Calculated properties

formula & symmetry & functional & hole effective mass (harmonic mean over directions) [m0] & Hill-averaged shear modulus G$_{H}$ [GPa] & VRH-averaged elastic modulus E [GPa] & c$_{11}$ [GPa] & c$_{12}$ [GPa] \\
\hline
Ca2AsBr & R-3m & PBEsol & 0.542 & 21.20 & 52.90 & 71.61 & 22.18 \\